Calculated properties

Within transition-state theory on r2SCAN+rVV10 with PBEsol's prefactor, a Nb monomer on W(211) (remark: this method missed its lab check on barriers; the program warned about an electronic state; the slab's magnetism may be an artefact; the prefactor is assumed, and may be tenfold off) is found to have a rate per path of exchange with a surface atom (25 °C) of 8e-24 s⁻¹, a rate per path of exchange with a surface atom (100 °C) of 1.1e-16 s⁻¹, a rate per path of exchange with a surface atom (250 °C) of 1.5e-08 s⁻¹ and a rate per path of exchange with a surface atom (400 °C) of 0.00049 s⁻¹.

the product complex of the gas-phase protolysis TaH2(NH2)Cp2 + NH3 → TaH(NH2)2Cp2 + H2 (calculated as a singlet) was studied in ωB97X-D3(BJ), where its Ta-H distance (bond that the reaction breaks) equals 4.38 Å, its Ta-H Mayer bond order (bond that the reaction breaks) equals 0.02, its H-N distance (bond that the reaction breaks) equals 2.48 Å, its H-N Mayer bond order (bond that the reaction breaks) equals 0.00, its Ta-N distance (bond that the reaction forms) equals 2.15 Å and its Ta-N Mayer bond order (bond that the reaction forms) equals 0.87.

The band of the rock of CH3 bonded to Si (mixed with the rock of CH3 bonded to Ru and Si; the lower in wavenumber of 2 such; one mode per cell) at the reacting site before the step SiMe3* → SiMe2* + Me* (earlier: SiMe3(NMe2) dissociates at its bond to NMe2) on bare Ru(0001) (1.0 nm² cell) was studied in r2SCAN+rVV10 (remark: such values missed their lab check in r2SCAN+rVV10), where its harmonic wavenumber equals 709 cm-1.

A defect pair of phosphorus substituting for silicon and a silicon vacancy in low quartz (SiO2) (spin-polarized, total moment 1 μB at charge state -2 and 0 μB at charge state -3, not the lowest-energy structure but a metastable one at charge state -2) was studied in HISS (remark: one charge is never the lowest (negative U); an unsure charge correction; this method missed its lab check), where its transition level above valence band (-2/-3) equals 5.59 eV and its transition level below conduction band (-2/-3) equals 3.39 eV.

A titanium interstitial in GaAs (charge +1, spin 3/2, about Td symmetry, nucleus: Ga with 4 As at 2.39 to 2.53 Å and 1 Ti at 2.63 Å, 2.63 Å from the atom with the most spin, mean of 4 alike) was studied in DFT-HSE06, where its net spin on the atom (in its Voronoi cell) equals 0.052 electrons, its net p spin on the atom (in its PAW sphere) equals 0.009 electrons and its net d spin on the atom (in its PAW sphere) equals 0.027 electrons.

aqueous Ta-O scission with OH⁻ as the etching species (TaO(OH)2-OTaO(OH)2 cluster for Ta2O5) (4 additional explicit water molecules, 1 M etchant, hydrolysis) was studied in ωB97M-V/C-PCM//B3LYP-D4 (remark: this method missed its lab check; the metal has fewer neighbors than in many solids, so may react far more easily than its film; the metal may hold too few waters; ωB97M-V's barriers on metals are below measured ones; forms with a further bridge, which can be much lower, were left out), where its Gibbs energy barrier at 25 °C (largest rise from the reactants or any minimum reached first) equals 69.7 kJ/mol and its log10 of the Eyring rate per bond in s⁻¹ (25 °C, 1 mol/L of etchant) equals 0.6.

An O atom (bonded to 3 In and 1 Zn; to 3 In and 2 Zn without the defect; 2.93 Å from the defect) at an O vacancy (charge +2; the missing O was bonded to 1 In and 3 Zn; nearest metals Zn at 2.2 Å, Zn at 2.4 Å, Zn at 2.4 Å, In at 2.6 Å and Zn at 3.1 Å) in amorphous In-Zn oxide (In:Zn = 1:3) was studied in DFT-r2SCAN (remark: such values missed their lab check; a learned potential made the glass), where its quadrupole coupling C_Q of ¹⁷O equals -1.52 MHz and its field-gradient asymmetry η equals 0.63.

Within DFT-r2SCAN, vacancy-assisted niobium migration in Ni2Al3 (P-3m1, no. 164) (on the Al sublattice, in a pair with one Al vacancy) (remark: not checked against measurements; a structure wasn't relaxed in its final electronic state; an upper bound; activation energies built on it missed their lab check) is found to have a migration barrier (within the (001) plane) of 1.00 eV, a upper bound on the migration barrier (in all three dimensions) of 1.28 eV and a top of the highest hop in which the guest moves (above the lowest guest-vacancy pair) of 0.76 eV.